{"formula": "NiSO₄·H₂O", "sg": "C2/c, #15", "xc": "HSEsol", "computed minimum direct energy gap [eV]": 5.59}